First-principles data

crystal & system & theory & remark & Δz above the uppermost heavy atom of the adsorbate-free surface [Å] \\
\hline
fluorinated wurtzite-phase ZnO(10-10) carrying 11.9 F/nm² & F atom (in F5Mo; bonded to Mo, and to Zn of the surface; F-Mo 2.09 Å, F-surface Zn 1.91 Å) of reacted MoF6 (split into F5MoO (with O from the slab, on Zn) and F (on Zn)), adsorbed at a surface density of 0.75 × 10¹⁴ per cm² & r2SCAN+rVV10 & the surface is metastable, as it has a lower form; other products may be lower & 0.9 \\
bare β-Si3N4 (0001) surface & C atom (bonded to O and Mo; C-O 1.13 Å, C-Mo 2.14 Å) of intact adsorbed Mo(CO)6, adsorbed at a surface density of 0.67 × 10¹⁴ per cm² & r2SCAN+rVV10 & the surface is metastable, as it has a lower form; at best metastable, as a reacted form is lower & 3.1 \\
dimerized (100) surface of Si0.5Ge0.5 with (2×1) periodicity and one chlorine atom adsorbed on each dimer atom & O atom (bonded to 2 Si of the surface; O-surface Si 1.62 to 1.63 Å) of reacted O3 (split into 2 × O (on Si) and O (on Ge and Si)), adsorbed at a surface density of 0.82 × 10¹⁴ per cm² & r2SCAN+rVV10 & one random arrangement of the alloy; other products may be lower & -1.5 \\
a-Al2O3 (7.2 OH/nm²) & O atom (bonded to C and Hf; O-C 1.43 Å, O-Hf 1.97 Å; one of 2 alike) of intact adsorbed Hf(OtBu)4, adsorbed at a surface density of 0.45 × 10¹⁴ per cm² & r2SCAN+rVV10 & one small patch, and a learned potential made the glass; the surface is metastable, as it has a lower form; partly dissociated, with a bond stretched by over 18%; a bond of the surface opens & 0.6 \\
adsorbate-free In2O3(111) in the bixbyite structure & Cl atom (in Cl4Ta; bonded to Ta, and to In of the surface; Cl-Ta 2.55 Å, Cl-surface In 2.51 Å) of reacted TaCl5 (split into Cl4Ta (on In and O) and Cl (on In)), adsorbed at a surface density of 0.56 × 10¹⁴ per cm² & r2SCAN+rVV10 & other products may be lower & 1.2 \\
bare (100) face of MgO & C atom (bonded to 3 F and C; C-F 1.33 to 1.37 Å, C-C 1.53 Å) of intact adsorbed hexafluoroacetylacetone (enol), adsorbed at a surface density of 0.71 × 10¹⁴ per cm² & r2SCAN+rVV10 & at best metastable, as a reacted form is lower; a bond of the surface opens & 3.3 \\
Si(100)-(2×1), with one F on each dimer atom & N atom (bonded to 2 C and Hf; N-C 1.45 Å, N-Hf 2.00 Å) of intact adsorbed HfCp(NMe2)3, coverage 0.85 per nm² & r2SCAN+rVV10 & partly dissociated, with a bond stretched by over 18%; at best metastable, as a reacted form is lower & 2.4 \\
Ir(111), with a quarter layer of O in fcc hollows (2×2) & Co atom (bonded to 5 C and Co) of intact adsorbed dicobalt hexacarbonyl tert-butylacetylene, coverage 0.98 per nm² & r2SCAN+rVV10 & at best metastable, as a reacted form is lower & 1.5 \\
bare m-ZrO2(-111) surface & O atom (bonded to C, and to Zr of the surface; O-C 1.16 Å, O-surface Zr 2.49 Å; one of 2 alike) of intact adsorbed dicobalt hexacarbonyl tert-butylacetylene, adsorbed at a surface density of 0.75 × 10¹⁴ per cm² & r2SCAN+rVV10 & at best metastable, as a reacted form is lower & 1.3 \\
bare m-HfO2(-111) surface & N atom (in C2H6N; bonded to 2 C, and to Hf of the surface; N-C 1.45 to 1.46 Å, N-surface Hf 2.14 Å) of the adsorbed product of the step Hf(NMe2)3* → Hf(NMe2)2* + NMe2* (earlier: Hf(NMe2)4 dissociates at its bond to NMe2), adsorbed at a surface density of 0.76 × 10¹⁴ per cm² & r2SCAN+rVV10 & the product may have lower forms & 1.4 \\
clean NiSi(010) slab (Miller indices referred to the Pnma cell with b shortest) & Cl atom (in Cl4W; bonded to W, and to Ni of the surface; Cl-W 2.31 Å, Cl-surface Ni 2.29 Å) of reacted WCl5 (split into Cl4W (on Ni and Si) and Cl (on Si)), adsorbed at a surface density of 0.89 × 10¹⁴ per cm² & r2SCAN+rVV10 & the thin slab distorts; the surface is metastable, as it has a lower form; other products may be lower & 2.5 \\